| formula | symmetry | case | functional | remark | lattice thermal conductivity κL (300 K, 1e17 defects/cm³) [W/m·K] | lattice component of the thermal conductivity at room temperature with 1 × 10¹⁸ defects per cm³ [W/m·K] | phononic thermal conductivity at room temperature with 1 × 10¹⁹ defects per cubic centimetre [W/m·K] | lattice contribution to the thermal conductivity at room temperature with 1 × 10²⁰ defects per cm³ [W/m·K] |
|---|---|---|---|---|---|---|---|---|
| 3C-SiC | #216 | substitutional lead on the carbon site (Pb_C), neutral | HSE06 (partly with r²SCAN force constants) + T-matrix and Boltzmann transport | the same calculation in r2SCAN missed its lab check | 536 | 507 | 380 | 153 |